compound & space group & system & functional & result \\
\hline
Cd₂Mn₃O₈ & C2/m, No. 12 & - & r2SCAN+U & electron density of states mass 3.2 m_e; effective density of conduction states at 300 K 1.4e+20 per cm³; distance to the next conduction band of its spin 0.04 eV; distance to the conduction bottom of the other spin 0.59 eV; hole mass 3.4 m_e; hole density of states mass 3.3 m_e \\
Hf4Zn3Ga & Pmmm & - & r2SCAN meta-GGA & mean Bader charge (Hf) 1.01 e; mean Bader charge (Zn) -0.95 e; mean Bader charge (Ga) -1.21 e \\
V₂Ru₂SbAs & Pm, No. 6 & - & r2SCAN shifted to the HSE06 gap & calculated onset above band gap 0.53 eV; onset of direct absorption at 10 per μm 1.82 eV; direct absorption at 589 nm 64 per μm; efficiency of an ideal solar cell 0.5 μm thick by direct absorption 19.1 % \\
PdSnI₄ & C2/c, No. 15 & - & r2SCAN+rVV10 & nearest neighbours (Pd–I) 2.63 Å; nearest neighbours (Sn–I) 3.05 Å \\
InCl3 & R-3 & - & r2SCAN+rVV10 & volume 26.2 Å³/atom \\
La₄CuAu₂Sb₈ & I4̄2m, No. 121 & Sb-121 Moessbauer spectrometry & r2SCAN+rVV10 & mean isomer shift against InSb -0.31 mm/s \\
Rb₂TeF₈ & Imm2, No. 44 & - & r2SCAN shifted to the HSE06 gap & refractive index at long wavelengths 1.45; electronic permittivity 2.09; refractive index at 589 nm 1.46; birefringence at long wavelengths 0.031; birefringence at 589 nm 0.033; Abbe number 71 \\
SrRu₂Al₁₀ & Cmcm, No. 63 & - & r2SCAN meta-GGA & states at the Fermi level per eV per atom of its element (Sr 4d) 0.32; states at the Fermi level per eV per atom of its element (Ru 4d) 0.47; states at the Fermi level per eV per atom of its element (Al 3p) 0.23 \\